crystal, case, theory, remark, C_Q(¹¹⁵In) [MHz], quadrupole asymmetry parameter η
low-density amorphous InGaZnO4 (4.75 g/cm³), "In atom (with a share of the trapped electrons; neighbours O at 2.13, 2.16, 2.16 and 2.20 Å; nearest metal In at 2.84 Å; 1.89 Å from the defect) at an O vacancy holding one H (charge -1; as H on metal; the missing O was bonded to 3 In; nearest metals In at 1.6 Å, In at 1.9 Å, In at 2.1 Å, Zn at 3.0 Å and Zn at 3.3 Å)", r²SCAN, "such values missed their lab check, which had only other elements; a learned potential made the glass; it may ionize in a larger cell; metals trap two of the electrons, and in HSE06 such forms are almost never as stable as charge +1; the sign means little, as η is near 1", 131, 0.93